DFT results

According to DFT-r2SCAN, BaHgSi in No. 194 has a net magnetic moment μ of 0.00 μB per atom.
According to DFT-r2SCAN, LaPt in No. 63 has a formation enthalpy of -1.27 eV atom⁻¹. Measurements on it find a formation enthalpy of -1.03 eV/atom (298 K, high temperature calorimetry).
At the DFT-r2SCAN level, PbSi2O6 in C2 shows an average electron effective mass of 0.76 m_0.
According to DFT-r2SCAN, LaP2Pd2Th in No. 164 has a net magnetic moment μ of 0.00 μB per atom.